First-principles data

- LiCuAs(210) surface [F-43m]: DFT-PBEsol specific surface energy 0.74 J m-2
- IrP2 [P21/c]: hybrid DFT (HSE06) E_form -0.92 eV per atom
- Pt2Au4Zn [I4/mmm], start: PBEsol: G0W0 from PBEsol electron lifetime at 2 eV (G0W0 on PBEsol) 12.0 fs, electron inelastic mean free path at 2 eV (G0W0 on top of PBEsol) 14.4 nm, hole lifetime at 2 eV (G0W0 on PBEsol) 7.7 fs, PBEsol+G₀W₀ inelastic mean free path (IMFP) of 2 eV holes 2.2 nm, electron inelastic mean free path at 5 eV (G0W0 on top of PBEsol) 2.9 nm
- SiTe [P213]: HSE06 with spin-orbit coupling minimum direct gap minus fundamental gap from HSE06 with spin-orbit coupling 0.11 eV, HSE06 energy gap without minus with spin-orbit interaction 0.03 eV